{"formula": "sapphire (alumina)", "case": "point defect P_O, in its lowest form at each charge", "xc": "DFT-HSE06", "remark": "not checked against measurements", "hydrostatic strain-induced shift in formation energy for charge state q = -1 at ΔV/V = -1.5%, with EF at the valence band maximum [meV]": 472, "hydrostatic strain-induced shift in formation energy for charge state q = -1 at ΔV/V = +1.5%, with EF at the valence band maximum [meV]": -465, "formation enthalpy change of the defect in charge state -1 with -2% equibiaxial strain in the (001) plane, Fermi energy at the valence-band edge [meV]": 974, "formation enthalpy change of the defect in charge state -1 with +2% equibiaxial strain in the (001) plane, Fermi energy at the valence-band edge [meV]": -1180, "strain-induced shift in formation energy for the lowest-energy defect orientation, uniaxial stress along [100], -1% strain, q = -1, EF = E_VBM [meV]": 147, "strain-induced shift in formation energy for the lowest-energy defect orientation, uniaxial stress along [100], +1% strain, q = -1, EF = E_VBM [meV]": -222}
{"formula": "w-aluminum nitride", "case": "point defect Sb_N, in its lowest form at each charge", "xc": "DFT-HSE06", "remark": "not checked against measurements", "hydrostatic strain-induced shift in formation energy for charge state q = +1 at ΔV/V = -1.5%, with EF at the valence band maximum [meV]": 448, "hydrostatic strain-induced shift in formation energy for charge state q = +1 at ΔV/V = +1.5%, with EF at the valence band maximum [meV]": -437, "formation enthalpy change of the defect in charge state +1 with -2% equibiaxial strain in the (001) plane, Fermi energy at the valence-band edge [meV]": 942, "formation enthalpy change of the defect in charge state +1 with +2% equibiaxial strain in the (001) plane, Fermi energy at the valence-band edge [meV]": -879, "strain-induced shift in formation energy for the lowest-energy defect orientation, uniaxial stress along [100], -1% strain, q = +1, EF = E_VBM [meV]": 157, "strain-induced shift in formation energy for the lowest-energy defect orientation, uniaxial stress along [100], +1% strain, q = +1, EF = E_VBM [meV]": -160}
{"formula": "HfZrO4", "sg": "Pc", "case": "Al on Hf's site next to interstitial H, an ordered alloy, in its lowest form at each charge", "xc": "DFT-HSE06", "remark": "not checked against measurements", "change in defect formation energy at -1.5% volumetric strain under hydrostatic deformation, charge state 0 [meV]": -24, "change in defect formation energy at +1.5% volumetric strain under hydrostatic deformation, charge state 0 [meV]": 8, "ΔE_form (-2% biaxial strain, (001) plane, q = 0) [meV]": -127, "ΔE_form (+2% biaxial strain, (001) plane, q = 0) [meV]": -1, "change in defect formation energy at -1% strain under uniaxial stress along [100], charge state 0 [meV]": 50, "change in defect formation energy at +1% strain under uniaxial stress along [100], charge state 0 [meV]": -64}
{"formula": "B20 CoSi", "sg": "P213", "case": "Pt on Co's site", "xc": "DFT-PBEsol", "remark": "a doubtful electronic state; not checked against measurements", "change in defect formation energy at -1.5% volumetric strain under hydrostatic deformation [meV]": 164, "change in defect formation energy at +1.5% volumetric strain under hydrostatic deformation [meV]": -155, "ΔEf at -2% biaxial strain in the (001) plane [meV]": 278, "ΔEf at +2% biaxial strain in the (001) plane [meV]": -240, "change in defect formation energy at -1% strain under uniaxial stress along [100] [meV]": 48, "change in defect formation energy at +1% strain under uniaxial stress along [100] [meV]": -45}
{"formula": "monoclinic IGZO", "sg": "P2/m, No. 10", "case": "N_O–Si_Ga complex, with its cations ordered, in its lowest form at each charge", "xc": "DFT-HSE06", "remark": "the supercell may bias an open shell's anisotropy; not checked against measurements", "hydrostatic strain-induced shift in formation energy for charge state q = +1 at ΔV/V = -1.5%, with EF at the valence band maximum [meV]": -3, "hydrostatic strain-induced shift in formation energy for charge state q = +1 at ΔV/V = +1.5%, with EF at the valence band maximum [meV]": -8, "formation enthalpy change of the defect in charge state +1 with -2% equibiaxial strain in the (001) plane, Fermi energy at the valence-band edge [meV]": -304, "formation enthalpy change of the defect in charge state +1 with +2% equibiaxial strain in the (001) plane, Fermi energy at the valence-band edge [meV]": 249, "ΔEf (q = +1, EF = E_VBM) at -1% strain under uniaxial stress along [100] [meV]": -33, "ΔEf (q = +1, EF = E_VBM) at +1% strain under uniaxial stress along [100] [meV]": 32}
{"formula": "zircon-type hafnium silicate", "case": "Va_Hf–Hᵢ complex, in its lowest form at each charge", "xc": "DFT-HSE06", "remark": "not checked against measurements", "hydrostatic strain-induced shift in formation energy for charge state q = -1 at ΔV/V = -1.5%, with EF at the valence band maximum [meV]": 81, "hydrostatic strain-induced shift in formation energy for charge state q = -1 at ΔV/V = +1.5%, with EF at the valence band maximum [meV]": -136, "formation enthalpy change of the defect in charge state -1 with -2% equibiaxial strain in the (001) plane, Fermi energy at the valence-band edge [meV]": -98, "formation enthalpy change of the defect in charge state -1 with +2% equibiaxial strain in the (001) plane, Fermi energy at the valence-band edge [meV]": -232, "strain-induced shift in formation energy for the lowest-energy defect orientation, uniaxial stress along [100], -1% strain, q = -1, EF = E_VBM [meV]": -60, "strain-induced shift in formation energy for the lowest-energy defect orientation, uniaxial stress along [100], +1% strain, q = -1, EF = E_VBM [meV]": -92}
{"formula": "diamond cubic silicon", "sg": "Fd3̄m, No. 227", "case": "C_Si–Va_Si complex, in its lowest form at each charge", "xc": "DFT-HSE06", "hydrostatic strain-induced shift in formation energy for charge state q = +1 at ΔV/V = -1.5%, with EF at the valence band maximum [meV]": -237, "hydrostatic strain-induced shift in formation energy for charge state q = +1 at ΔV/V = +1.5%, with EF at the valence band maximum [meV]": 202, "strain-induced change in formation energy of the defect in charge state +1 with the Fermi level at the valence band maximum, most favourable orientation, (001) biaxial strain of +2% [meV]": 433, "strain-induced shift in formation energy for the lowest-energy defect orientation, uniaxial stress along [110], +1% strain, q = +1, EF = E_VBM [meV]": 41}
{"formula": "monoclinic zirconia", "case": "point defect Cu_Zr, in its lowest form at each charge", "xc": "DFT-HSE06", "remark": "not checked against measurements", "hydrostatic strain-induced shift in formation energy for charge state q = -3 at ΔV/V = -1.5%, with EF at the valence band maximum [meV]": 155, "hydrostatic strain-induced shift in formation energy for charge state q = -3 at ΔV/V = +1.5%, with EF at the valence band maximum [meV]": -128, "formation enthalpy change of the defect in charge state -3 with -2% equibiaxial strain in the (001) plane, Fermi energy at the valence-band edge [meV]": 540, "formation enthalpy change of the defect in charge state -3 with +2% equibiaxial strain in the (001) plane, Fermi energy at the valence-band edge [meV]": -436, "ΔEf (q = -3, EF = E_VBM) at -1% strain under uniaxial stress along [100] [meV]": 139, "ΔEf (q = -3, EF = E_VBM) at +1% strain under uniaxial stress along [100] [meV]": -148}